O-enriched TaN(001)/a-Al2O3/TaN(001) stack (+4.8 O/nm²), interface ID: 1; LAK (remark: one small model of the interface; the same calculation in HSE06 failed its lab check on electron barriers); hole barrier from the Fermi level to the oxide's VBM 3.28 eV